Calculated properties

Q: What does r²SCAN give for MgTe₆O₁₃ (R3̄, #148)?
A: The r2SCAN high-frequency relative permittivity is 4.74.

Q: What does r²SCAN give for TiVC2 (R-3m)?
A: The volume per atom is 9.5 Å^3/atom.

Q: What does r²SCAN give for BaAc₂O₄ (barium actinium oxide) (Cmcm, #63)?
A: The mass density is 7.79 g/cm^3, the decomposition energy (negative if stable) is 57 meV/atom and the crystal binding energy relative to isolated atoms is 6.21 eV atom⁻¹.

Task: estimate the r²SCAN result for Ni2CuAl (P4/mmm).
Answer: volume per atom 11.2 Å^3/atom

Q: What does a search for surface states (r²SCAN) give for pseudowollastonite-type BaGeO₃ (remark: may differ on a face or cut of like energy)?
A: The computed energy range of the band gap covered by surface states is 0.81 eV, the computed extension of filled surface states into the gap from the valence band edge is 0.81 eV and the computed energy depth to which empty surface states extend into the bandgap is 0.00 eV.

Task: estimate the r²SCAN result for ScZrN₂ (scandium zirconium nitride) (I4₁/amd, #141).
Answer: mass density 5.83 g/cm^3, decomposition energy (negative if stable) -5 meV/atom, crystal binding energy relative to isolated atoms 6.93 eV atom⁻¹ and DOS at the Fermi level 0.24 per eV per atom

Task: estimate the r²SCAN result for Zr₃SbO₈ (P1, #1).
Answer: E_form -3.12 eV atom⁻¹

Task: estimate the r²SCAN result for ordered LaGa₀.₅Al₀.₅N₂ (Pbca, #61).
Answer: E_form -1.19 eV atom⁻¹

Q: What does r²SCAN give for Ti₂Hf₃Sr₄KON₉ (P4/nmm, #129)?
A: The mean specific surface energy of the Wulff polyhedron is 0.60 J m-2, the surface area fraction of the dominant form on the equilibrium crystal shape is 68 %, the flatness of the equilibrium crystal habit is 4.08, the crystal elongation from the Wulff construction is 1, the sphericity (Wulff construction) is 0.65 and the E_form (5 nm NP) is -1.615 eV atom⁻¹.

Q: What does r²SCAN give for W₃Ti₃C₅N (P6₃mc, #186)?
A: The bulk modulus K is 336 GPa.

Task: estimate the r²SCAN+rVV10 result for the (310) facet of HgZn₄BeTe₆ (mercury zinc beryllium telluride) (C222, #21).
Answer: E_surf 0.42 J m-2

Q: What does r²SCAN give for Co7Pt (Fm-3m)?
A: The magnetization M is 1.73 μB per atom.